Simulation summary

According to HSE06, a zirconium–carbon defect pair (Zr_{Hf}–C_{O}) in monoclinic HfO2 (P2_1/c, No. 14) (charge +1, spin 1/2, on the O site with 3 Hf at a mean 2.08 Å, about C1 symmetry, nucleus: Hf with 6 O at 2.07 to 2.25 Å and 1 C at 2.21 Å, 2.21 Å from the atom with the most spin) (remark: the isotropic part lacks core polarization) has a principal ¹⁷⁷Hf hyperfine value (smallest in size) of -9.93 MHz, a principal ¹⁷⁷Hf hyperfine value (middle in size) of -14.3 MHz and a principal ¹⁷⁷Hf hyperfine value (largest in size) of -15.5 MHz.